Computed values

We ran r2SCAN+U on PtCrSbO<sub>6</sub> in P4<sub>2</sub>nm, No. 102 and found that its dE_g/dP is 19.8 meV/GPa, its calculated volumetric deformation potential of the energy gap is -4.60 eV, its calculated derivative of the smallest direct gap with respect to ln V is -4.60 eV, its logarithmic volume derivative of the magnetic moment is 0.16 and its incompressibility K is 233 GPa. When Eu5(BO3)3F in Pnma is calculated with r2SCAN, the a-axis electron effective mass is 0.60 m0, the m<sub>e</sub>* along b is 0.67 m0 and the m<sub>e</sub>* along c is 0.80 m0. When La2Rh3IrSi4 in P-4m2 is calculated with r2SCAN, the mean atoms-in-molecules (AIM) charge on La is 1.59 e, the mean atoms-in-molecules (AIM) charge on Rh is -1.17 e, the mean atoms-in-molecules (AIM) charge on Ir is -1.48 e and the mean atoms-in-molecules (AIM) charge on Si is 0.46 e. When ordered Ba<sub>0.8</sub>Sr<sub>0.2</sub>F<sub>2</sub> in I4/m, No. 87 is calculated with HSE06, the calculated VBM–CBM gap is 8.75 eV. We ran r2SCAN on Sr2Pd3InAs4 in P-4m2 and found that its C<sub>abs</sub>/V of a small sphere in water (400–700 nm) is 20 μm²/μm³ and its C<sub>abs</sub>/V of a small sphere in water (700–1350 nm) is 8.9 μm²/μm³. When C<sub>16</sub>H<sub>18</sub>N<sub>4</sub>S<sub>2</sub> in P2<sub>1</sub>/c, No. 14 is calculated with r2SCAN+rVV10, the 2p orbital population per C atom (occupied states) is 2.8, the normalized first moment of the occupied C 2p projected density of states about the VBM is -5.36 eV, the 1s orbital population per H atom (occupied states) is 0.7, the normalized first moment of the occupied H 1s projected density of states about the VBM is -6.03 eV, the 2p orbital population per N atom (occupied states) is 3.6 and the normalized first moment of the occupied N 2p projected density of states about the VBM is -4.99 eV. When NiSnBr<sub>6</sub> in P-31c, No. 163 is calculated with r2SCAN+U+rVV10, the 3d orbital population per Ni atom (occupied states) is 8.3, the normalized first moment of the occupied Ni 3d projected density of states about the VBM is -3.25 eV, the 5s orbital population per Sn atom (occupied states) is 1.2, the normalized first moment of the occupied Sn 5s projected density of states about the VBM is -7.52 eV, the 5p orbital population per Sn atom (occupied states) is 1.9 and the 4p orbital population per Br atom (occupied states) is 5.3. When Sr2Ag4Zn in P21/m is calculated with r2SCAN, the atomic volume is 24.4 Å^3/atom.